First-principles data

formula; space group; functional; B/G ratio; compressional wave velocity [km s⁻¹]; transverse sound velocity [km s⁻¹]; mean sound velocity vm [km s⁻¹]; characteristic Debye temperature Θ [K]; minimum lattice thermal conductivity κ_min [W/m-K]
Cu2CdSnTe3Se; #8; r2SCAN+rVV10; 2.64; 3.68; 1.85; 2.07; 202; 0.44